First-principles data

Q: What does DFT-PBE give for Lu2ScAlO6 [R3]?
A: The m_e* is 0.71 m0.

Q: What does DFT-PBE give for Co2YSi [P63/mmc, No. 194]?
A: The formation enthalpy is -0.59 eV per atom.

Q: What does PET-OMAD-S (machine-learned potential) give for ZrTiO4 [Cmmm] (+0.75% uniaxial strain along [010])?
A: The elastic strain energy is 0.762 meV per atom and the σ (uniaxial, tension positive) is 2.826 GPa.

Task: estimate the PET-OMat-S (machine-learned potential) result for ordered Ge0.25Si0.75 [P3m1, No. 156] ((10-10) plane strained biaxially by +1%).
Answer: elastic strain energy 2.246 meV per atom and average in-plane normal stress (+ tensile, − compressive) 1.718 GPa

Task: estimate the DFT-PBE result for CuInPCl [P-6m2].
Answer: crystal density 4.226 g/cm^3, average nearest-neighbor distance ⟨d_NN⟩ 2.609 Å, unit cell dimension a 4.520 Å, unit cell dimension c 5.437 Å and average distance from the Cu site to its 2 nearest neighbors 2.609 Å

Q: What does PET-OMat-S+D3(BJ) (machine-learned potential) give for Cd2PI [R3m, No. 160] ((0001) plane strained biaxially by -1.5%)?
A: The softest optical mode frequency at q = 0 (negative if unstable) is 20.52 cm⁻¹.

Q: What does PW91 give for a two-dimensional (2D) nanosheet of SnTi2ZrS8 (biaxially strained in plane by +2%)?
A: The calculated electronic band gap is 0.45 eV.

Q: What does DFT (LDA) give for Ni3Mg4 [C2/m, No. 12] ((001) plane strained biaxially by -3%)?
A: The average DOS within approximately ±0.2 eV of the Fermi level is 0.599 states/eV per atom.

Task: estimate the DFT-PBE result for ordered In0.5Al0.5Sb [R3m, No. 160] (remark: doubtful: it includes the strain energy of another functional's geometry).
Answer: relative energy vs. F-43m ordering 0.044 meV per atom

Task: estimate the DFT-r2SCAN result for Al2Ga2SiO8 [Cm, No. 8] ((001) plane strained biaxially by -0.75%).
Answer: unit cell dimension a 11.97 Å, unit-cell edge length b 2.879 Å, unit cell dimension c 9.203 Å, crystal density 4.505 g/cm^3, average nearest-neighbor distance ⟨d_NN⟩ 1.789 Å and shortest bond length from Ga to its first coordination sphere 1.802 Å

Q: What does DFT-PBEsol give for CuAgO [Cmcm, No. 63] ((100) plane strained biaxially by -1.5%)?
A: The mean atomic volume is 13.0 Å^3/atom.

Task: estimate the PET-OMat-S (machine-learned potential) result for wurtzite InN [P63mc] (-0.75% biaxial strain in the (10-10) plane).
Answer: elastic strain energy 1.232 meV per atom and average in-plane normal stress (+ tensile, − compressive) -1.616 GPa

Q: What does DFT-PBE give for γ′-Fe4C [Pm-3m] (spins ferromagnetic)?
A: The formation enthalpy is 0.10 eV per atom.

Q: What does DFT-PBEsol give for CdHg3Se2Te2 [Pm] (-2.4% biaxial strain in the (001) plane)?
A: The mean atomic volume is 30.8 Å^3/atom.

Task: estimate the optB88-vdW result for W3NbSe8 [Pmm2, No. 25] (-3% [100] uniaxial strain, lateral dimensions fixed).
Answer: calculated electronic band gap 0.00 eV

Task: estimate the LAK result for ordered KSn0.5Ge0.5Cl3 [Pm, No. 6] ((100) plane strained biaxially by +1.5%).
Answer: m_e* 2.60 m0